DFT results

We ran r²SCAN on the recoil ejection of NH from the surface of GaN(10-10) slab whose top Ga atoms each carry one OH and whose top N atoms each carry one H (0.99 nm² cell, 0 K, initial velocity along the outward normal given to the whole NH unit, which is anchored by 3 N-Ga bonds and whose N sits 2.22 Å below the top atom) (remark: not checked against measurements) and found that its ΔE for removal of neutral NH to infinity (all atoms frozen) is 6.57 eV. When the recoil ejection of AlBr from the surface of initially bare Al(110), then modified (added Br: 4.4 per nm²) (kick along the outward normal to the group AlBr as a whole with ligands that it shared with its neighbours, which has 7 Al-Al and 1 Br-Al bonds to the surface and whose Al lies 2.40 Å below the highest atom, 0.90 nm² cell at 0 K) is calculated with RPBE on r²SCAN geometries (remark: the same calculation in r2SCAN missed its lab check on differences between elements' cohesive energies), the ΔE for removal of neutral AlBr to infinity (all atoms frozen) is 1.84 eV.